DFT results

| crystal | symmetry | system | functional | remark | result |
|---|---|---|---|---|---|
| transition state of the gas-phase reaction MoO2Br2 + HOSiH2OSiH2OH → MoO(OSiH2OSiH2OH)(OH)Br2 | - | singlet path; path: proton relay through the neighboring OH; second reactant: a molecular model of a pair of neighbouring silanols; surface modeled: silica | ωB97X-D3(BJ) | - | H-O distance (shorter breaking bond) 1.11 Å; H-O Mayer bond order (shorter breaking bond) 0.64; H-O distance (longer breaking bond) 1.67 Å; H-O Mayer bond order (longer breaking bond) 0.11; forming Mo–O bond length 2.01 angstrom; Mayer bond order (MBO) of the Mo–O bond being formed 0.61 |
| alpha-quartz SiO2 | No. 154 | substitutional iron impurity at the silicon site, lowest formation energy configuration for each q | DFT-HSE06 | not checked against measurements | acceptor ionization energy (0/−) 2.26 eV; pressure coefficient of ε(0/-1) − E_V 49 meV/GPa; pressure coefficient of the depth of the (0/-1) charge transition level below the conduction band edge 56 meV/GPa |